Calculated properties

Formula & Symmetry & Method & Enthalpy of formation [eV/atom] \\
\hline
A-site-ordered BaLaMn2O6 & - & r²SCAN & -2.8 \\
TaOsSi & No. 216 & r²SCAN & -0.3 \\